Calculated properties

LAK on r2SCAN geometries predicts that an In atom (bonded to 5 O; 3.95 Å from the defect) at an O vacancy holding one H (charge +1; as H on metal; the missing O was bonded to 3 In and 1 Zn; nearest metals Zn at 2.0 Å, In at 2.1 Å, In at 2.2 Å, In at 2.8 Å and In at 3.5 Å) in amorphous InZnO_x (In/Zn = 2/1) (remark: such values missed their lab check, which had only other elements; a learned potential made the glass) has a quadrupole coupling C_Q of ¹¹⁵In of 178 MHz.
r²SCAN predicts that an In atom (bonded to 5 O and 1 H; to 6 O without the defect; 1.84 Å from the defect) at interstitial H (charge -1; as H on metal; nearest metals Zn at 1.8 Å, In at 1.8 Å, Zn at 3.2 Å, Ga at 3.4 Å and Ga at 3.7 Å) in In-Ga-Zn oxide (amorphous, 4:1:1 metal atomic ratio) (remark: such values missed their lab check, which had only other elements; a learned potential made the glass; usually not the lowest form at this charge; includes a lasting rearrangement of the glass) has a quadrupole coupling C_Q of ¹¹⁵In of 193 MHz and a field-gradient asymmetry η of 0.87.
r²SCAN predicts that an In atom (with a share of the trapped electrons; neighbours O at 2.19, 2.24, 2.28 and 2.38 Å; nearest metal In at 2.81 Å; 2.91 Å from the defect) at interstitial H (charge -1; as a hydroxyl; nearest metals Zn at 2.4 Å, In at 2.6 Å, In at 2.9 Å, In at 3.0 Å and In at 3.0 Å) in amorphous In-Zn oxide (In:Zn = 5:1) (remark: such values missed their lab check, which had only other elements; a learned potential made the glass; the structure isn't a minimum in HSE06; it may ionize in a larger cell; metals trap two of the electrons, and in HSE06 such forms are almost never as stable as charge +1; includes a lasting rearrangement of the glass) has a quadrupole coupling C_Q of ¹¹⁵In of -241 MHz and a field-gradient asymmetry η of 0.56.
HSE06 on r2SCAN geometries predicts that an In atom (bonded to 4 O; to 5 O without the defect; 2.31 Å from the defect) at an O vacancy with one H 2.6 Å away (charge -1; as H on metal; the missing O was bonded to 4 In; the metals nearest to the vacant site are In at 1.8 Å, In at 2.1 Å, In at 2.3 Å, In at 3.0 Å and In at 3.9 Å) in In2O3 in the amorphous state (remark: such values missed their lab check, which had only other elements; a learned potential made the glass; it may ionize in a larger cell; metals trap two of the electrons, and in HSE06 such forms are almost never as stable as charge +1) has a quadrupole coupling C_Q of ¹¹⁵In of -160 MHz.
HSE06 on r2SCAN geometries gives an In atom (bonded to 5 O; 2.49 Å from the defect) at interstitial H (charge +1; as a hydroxyl; nearest metals In at 2.5 Å, In at 2.5 Å, In at 2.8 Å, In at 3.0 Å and In at 3.1 Å) in amorphous InGaO_x (In/Ga = 2/1) (remark: such values missed their lab check, which had only other elements; a learned potential made the glass; the sign means little, as η is near 1) a quadrupole coupling C_Q of ¹¹⁵In of 113 MHz.
LAK on r2SCAN geometries gives an In atom (bonded to 5 O; 3.89 Å from the defect) at an O vacancy (charge +2; the missing O was bonded to 4 In; nearest metals In at 2.2 Å, In at 2.4 Å, In at 2.7 Å, In at 2.8 Å and In at 3.5 Å) in amorphous In-Ga-Zn oxide (In:Ga:Zn = 10:1:1) (remark: such values missed their lab check, which had only other elements; a learned potential made the glass) a quadrupole coupling C_Q of ¹¹⁵In of 222 MHz.
r²SCAN gives an In atom (with a share of the trapped electrons; neighbours O at 2.17, 2.20, 2.26 and 2.29 Å; nearest metal Zn at 2.76 Å; 2.33 Å from the defect) at an O vacancy holding one H (charge -1; as H on metal; the missing O was bonded to 2 In and 2 Zn; nearest metals Zn at 1.9 Å, In at 2.1 Å, In at 2.3 Å, Zn at 2.7 Å and Zn at 3.2 Å) in amorphous InZnO_x (In/Zn = 1/2) (remark: such values missed their lab check, which had only other elements; a learned potential made the glass; it may ionize in a larger cell; metals trap two of the electrons, and in HSE06 such forms are almost never as stable as charge +1) a quadrupole coupling C_Q of ¹¹⁵In of 288 MHz and a field-gradient asymmetry η of 0.69.